crystal; case; theory; remark; infrared band strength per cell for out-of-plane polarisation [km/mol]
α-cristobalite SiO2(101) with 4.9 single silanols per nm²; "band of the bend of OH bonded to Hf (the lower in wavenumber of 2 such; one mode per cell) at the reacting site after the step O-Hf(NEtMe)(OH)2* + H2O → O-Hf(OH)3* + HNEtMe (earlier: Hf(NEtMe)4 binds at O-H and loses NEtMe as HNEtMe, then H2O replaces the grafted group's NEtMe with OH, releasing HNEtMe (twice)), 1.6 nm² cell"; r2SCAN+rVV10; "not checked against measurements; the product may have lower forms; less sure, as it couples to atoms that were held"; 0.8